Calculated properties

TiV2O6 in #8, for T = 600 K by r²SCAN+U -> κph ∥ a 3.5 W m⁻¹ K⁻¹, κL along b 5.4 W m⁻¹ K⁻¹, κL,c 4.9 W m⁻¹ K⁻¹
CdAs2 in I4122, at 600 K by r²SCAN+rVV10 -> phonon thermal conductivity (κph) 1.7 W m⁻¹ K⁻¹, lattice thermal conductivity κ_pure of isotopically pure material 1.7 W m⁻¹ K⁻¹, lattice thermal conductivity at a grain size of 100 nm 1.2 W m⁻¹ K⁻¹, phonon thermal diffusivity Dph 1.1 mm²/s, isochoric heat capacity Cv 1.64 MJ/(m³ K), heat-capacity-weighted relative anharmonic linewidth (% of phonon frequency) 4.1
Sr2SnSe3F2 in #62 by r2SCAN meta-GGA -> high-frequency relative permittivity 4.83, ionic part of the relative permittivity 6.84, RI 2.20, n_max − n_min 0.146, reflectivity below the band gap 0.140, electronic part of the polarisability (αel) 24.6 Å³ per formula unit
Sr2FeGaO5 in #36 by r²SCAN+U -> max. phonon frequency 695 cm⁻¹, ωLO,max at Γ 693 cm⁻¹, mean phonon frequency 307 cm⁻¹, Debye temperature ΘD based on the mean phonon frequency ⟨ω⟩ 588 K, largest phonon band gap 0 cm⁻¹, zero-point energy 57.0 meV atom⁻¹
La2MnAgAs2O2 in #115, for T = 300 K by r2SCAN meta-GGA (remark: metallic, and in good metals electrons carry most of the heat; the lattice part leaves out scattering by electrons, so may be too high) -> a-axis lattice thermal conductivity of a single 100 nm grain 3.2 W m⁻¹ K⁻¹, b-axis lattice thermal conductivity of a single 100 nm grain 3.2 W m⁻¹ K⁻¹, intragrain lattice thermal conductivity along c for a grain size of 100 nm 0.69 W m⁻¹ K⁻¹
PbCuAsO4 in #2 by r2SCAN meta-GGA -> ΔE_hull 5 meV atom⁻¹, cohesive energy of the solid 4.22 eV/atom, D_calc 6.34 g/cc, formation enthalpy with spin-orbit coupling -1.184 eV/atom
La2Hf2O5S2 in #139, for T = 600 K by r2SCAN meta-GGA -> median phonon group velocity (heat-carrying modes, minimum-κ direction) 2.0 km/s, median lifetime of heat-carrying phonons along the direction of lowest thermal conductivity 23 ps
ZrTe5 in Cm by r²SCAN and r²SCAN+rVV10 -> frequency of the highest polar LO mode 223 cm⁻¹